Within GGA-PBE, Sc3SiC (P4/mbm, No. 127) is found to have a density of 3.35 g/cm³, an E_coh of 5.65 eV per atom and a DOS at E_F of 0.52 per eV per atom. Within r²SCAN, Li2EuGeSe4 (I-42m, No. 121) is found to have a density of 4.85 g/cm³, a decomposition energy ΔE_d (compound minus competing phases) of -11 meV/atom and an E_coh of 3.70 eV per atom. Ni4PtAu (P4/mmm, No. 123) was studied in r²SCAN, where its atomic volume equals 12.6 Å3/atom. CaLaNi10 (Immm, No. 71) was studied in r²SCAN, where its formation enthalpy equals -0.16 eV per atom. Within r²SCAN, NiAs-type CoSb (P63/mmc) is found to have a density of 9.08 g/cm³ and a DOS at E_F of 0.60 per eV per atom. As measured, it has a density of 8.8 g/cm³. Within r²SCAN, YMgNi (Cmcm) is found to have a formation enthalpy of -0.29 eV per atom. Ba2AuBi (Fm-3m, No. 225) (spin polarization neglected) was studied in r2SCAN+rVV10, where its atomic volume equals 35.5 Å3/atom. VO(OH) (Cmc21) was studied in r2SCAN+U+rVV10, where its max. atomic moment equals 1.51 μB, its saturation magnetic polarisation J_s equals 0.00 T and its ferromagnetic stabilization energy relative to the lowest competing magnetic order equals -18 meV per magnetic atom.